DFT results

* BeCl<sub>2</sub>⁺ → Cl⁺ + BeCl in the gas phase: ωB97M-V//ωB97X-D3(BJ) (remark: not checked against measurements) dissociation energy at 0 K 6.51 eV
* gas-phase Ni⁻ loss from Ni(CO)⁻ with CO as the neutral fragment: ωB97M-V//ωB97X-D3(BJ) (remark: not checked against measurements; unsure, as CCSD(T) disagrees; the double hybrid and the other functionals disagree; may be wrong, to judge by measurements) dissociation energy at 0 K 0.60 eV
* dissociation of gas-phase IrOBr<sub>3</sub>⁺ into IrBr<sub>3</sub>⁺ and O: ωB97M-V//ωB97X-D3(BJ) (remark: not checked against measurements; a ground state's spin is unsure) dissociation energy at 0 K 3.41 eV
* the gas-phase dissociation SbBr2(NH2)⁻ → SbBr2 + NH2⁻: ωB97M-V//ωB97X-D3(BJ) (remark: not checked against measurements) dissociation energy at 0 K 3.93 eV
* the gas-phase dissociation Mg(CF3)Cl⁻ → Mg(CF3)⁻ + Cl: ωB97M-V//ωB97X-D3(BJ) (remark: not checked against measurements) dissociation energy at 0 K 4.29 eV
* gas-phase dissociation [(GaF3)2]⁺ → GaF3⁺ + GaF3: ωB97M-V//ωB97X-D3(BJ) (remark: not checked against measurements) dissociation energy at 0 K 2.43 eV
* the gas-phase dissociation Hf(NMe2)3(OiPr)⁻ → Hf(NMe2)2(OiPr) + NMe2⁻: ωB97M-V//ωB97X-D3(BJ) (remark: not checked against measurements; the ion is at best metastable) dissociation energy at 0 K 2.96 eV
* the gas-phase dissociation nPrSH⁻ (in loosely held pieces) → CH3CH2CHSH + H⁻, parent molecule: 1-propanethiol: ωB97M-V//ωB97X-D3(BJ) (remark: not checked against measurements; the ion is at best metastable) dissociation energy at 0 K 2.54 eV
* gas-phase dissociation TaCl5(PMe3)⁺ → TaCl4(PMe3)⁺ + Cl: ωB97M-V//ωB97X-D3(BJ) (remark: not checked against measurements) dissociation energy at 0 K 1.32 eV
* gas-phase dissociation COBr2⁺ (in loosely held pieces) → CBr2 + O⁺: ωB97M-V//ωB97X-D3(BJ) (remark: not checked against measurements; unsure, as CCSD(T) disagrees) dissociation energy at 0 K 10.70 eV
* gas-phase dissociation ZnEt2(AsH3)⁺ → ZnEt2⁺ + AsH3: ωB97M-V//ωB97X-D3(BJ) (remark: not checked against measurements) dissociation energy at 0 K 0.68 eV
* gas-phase dissociation AlCl2(NiPr2)⁺ → AlCl2 + NiPr2⁺ (rearranged): ωB97M-V//ωB97X-D3(BJ) (remark: not checked against measurements) dissociation energy at 0 K 1.28 eV